Simulation summary

We ran MS-PBEl on Nb4CoPt3Ge4 in Pm, #6 and found that its theoretical Eg is 0.00 eV.